DFT results

optB88-vdW//r2SCAN+rVV10 run on bare Cu(111), reaction Hf(OiPr)4 → C12H27HfO4* + H* (by C-H scission; Hf(OiPr)4 = tetraisopropoxohafnium) at a full inhibitor layer of acetic acid (bound by AcOH → C2H3O2* + ½ H2; 6.7 per nm²), less one molecule per cell,, 1.48 nm² cell (remark: not checked against measurements; the inhibitors move aside, over an unknown barrier) finished: transition-state energy relative to the separated reactants = -0.20 eV, activation barrier from the adsorbed state = 0.93 eV, E_TS(inhibited) − E_TS(uninhibited), each at its best site = 0.49 eV, reaction energy to the adsorbed products, relative to the separated reactants = -0.81 eV
transition-state theory on optB88-vdW//r2SCAN+rVV10 run on amorphous HfO2 with 6.7 OH per nm², carrying the product of O-H* + MoOF4 → O-MoOF3* + HF, H2 adsorbed, 1.19 nm² cell, gas at 10 Pa (remark: not checked against measurements; one patch of a glass that a learned potential made; the precursor's own reaction is doubtful) finished: log₁₀ of the equilibrium fractional surface coverage of the undissociated molecule at 250 °C, reactions excluded = -7.7
r2SCAN+rVV10 run on TiN(111) capped with a complete F layer in place of the next N layer, reaction F* + Hf(NEtMe)4 → NEtMe* + HfF(NEtMe)3 (Hf(NEtMe)4 = tetrakis(ethylmethylamido)hafnium), cell footprint 0.93 nm² finished: length of the N-Ti bond created by the reaction, measured in the product = 2.19 angstrom
transition-state theory on r2SCAN+rVV10 run on bare Ru(0001), reaction Ru(tmm)(CO)3 → C7H5O3Ru* + H* (by C-H scission; Ru(tmm)(CO)3 = tricarbonyl(trimethylenemethane)ruthenium) at a full inhibitor layer of CF3C2H4SH (bound by CF3C2H4SH → C3H4SF3* + ½ H2; 5.7 per nm²), 1.57 nm² cell, gas at 10 Pa (remark: not checked against measurements; a surface atom is drawn up, over an unknown barrier; from a constrained structure, not a true saddle; the final products' energy is unknown; with estimated vibrations) finished: log10(net TOF / s⁻¹) at 150 °C, without competing reactions = -84.3, log10(net TOF / s⁻¹) at 250 °C, without competing reactions = -68.4, log10(net TOF / s⁻¹) at 350 °C, without competing reactions = -57.6
transition-state theory on ωB97M-V//r2SCAN+rVV10 run on amorphous SiO2 with 4.1 OH/nm², reaction CCTBA → Co2(CO)5(C6H10)* + CO (CCTBA = dicobalt hexacarbonyl tert-butylacetylene) at a full inhibitor layer of (dimethylamino)trimethylsilane (bound by SiMe3(NMe2) + H* → SiC3H9* + C2H7N; 2.8 per nm²), less one molecule per cell,, 1.45 nm² periodic slab, gas held at 10 Pa (remark: not checked against measurements; from a constrained structure, not a true saddle; its electronic state is in doubt; one patch of a glass that a learned potential made; the slab has a lower form; with estimated vibrations) finished: Arrhenius activation energy of the surface reaction starting from the adsorbed state at 250 °C = 1.33 eV, log10 of the rate constant from the adsorbed state in s⁻¹ at 250 °C = 1.8, log10 of the rate constant of the reverse reaction in s⁻¹ at 250 °C = 11.0, log10 of the reaction probability at 250 °C = -9.1
transition-state theory on optB88-vdW//r2SCAN+rVV10 run on bare W(110) slab, MoF6 adsorbed on a full inhibitor layer of ethanol (bound by EtOH → C2H5O* + ½ H2; 6.7 per nm²), 1.48 nm² periodic slab, gas held at 10 Pa (remark: not checked against measurements; it binds more strongly between the inhibitors; the adsorbed precursor is ionized, so this holds only at about one per cell; with estimated vibrations) finished: log₁₀ of the equilibrium fractional surface coverage of the undissociated molecule at 400 °C, reactions excluded = 0.0
transition-state theory on r2SCAN+rVV10 run on (110) face of silicon in which every outermost atom carries one hydrogen atom, reaction Si-H* + MoOCl4 → Si-Cl* + MoHOCl3, 1.25 nm² periodic slab, gas held at 10 Pa (remark: this method missed its lab check on sticking probabilities; an electron probably moves on adsorption; the path was followed in a higher electronic state; with estimated vibrations) finished: log10 of the attempt frequency for reaction from the adsorbed state in s⁻¹ at 250 °C = 12.0, log10 of the rate constant from the adsorbed state in s⁻¹ at 250 °C = -1.2
transition-state theory on HSE06-D3(BJ)//r2SCAN+rVV10 run on amorphous Al2O3 with 7.2 OH/nm², reaction [C6H5N]H* + MoO2(acac)2 → [C6H5N]MoO2(acac)* + Hacac (MoO2(acac)2 = bis(acetylacetonato)dioxomolybdenum) at a full inhibitor layer of aniline (bound by aniline + OH* → C6H6N* + H2O; 4.5 per nm²), less one molecule per cell,, 1.11 nm² periodic slab, gas held at 10 Pa (remark: not checked against measurements; crowded by its periodic images; one patch of a glass that a learned potential made; the slab has a lower form; with estimated vibrations) finished: log10(net TOF / s⁻¹) at 150 °C, without competing reactions = -14.5, log10(net TOF / s⁻¹) at 250 °C, without competing reactions = -12.6, log10(net TOF / s⁻¹) at 350 °C, without competing reactions = -11.3
transition-state theory on HSE06-D3(BJ)//r2SCAN+rVV10 run on amorphous Si3N4 with 4.3×10¹⁴ cm⁻² NH2 and 4.3×10¹⁴ cm⁻² NH, reaction Mo(CO)6 → MoC6O6(NH2)* (in which the surface's Si-N bond parts, with what it took from the surface in brackets) at a full inhibitor layer of octylphosphonic acid (bound by OctPO3H2 + NH2* → PC8H18O3* + NH3; 4.3 per nm²), 1.16 nm² periodic slab, gas held at 10 Pa (remark: not checked against measurements; from a constrained structure, not a true saddle; its edge-sharing tetrahedra may be unusually reactive; one patch of a glass that a learned potential made; other bonds change too; the final products' energy is unknown; the slab has a lower form; with estimated vibrations) finished: log10(net TOF / s⁻¹) at 150 °C, without competing reactions = -94.7, log10(net TOF / s⁻¹) at 250 °C, without competing reactions = -76.7, log10(net TOF / s⁻¹) at 350 °C, without competing reactions = -64.4